First-principles data

DFT (PBEsol) gives a neutral strontium monovacancy in tetragonal GeSiSrZn2 [No. 107] (25-atom cell) a density of states within about 0.4 eV of the Fermi energy of 0.224 states/eV per atom.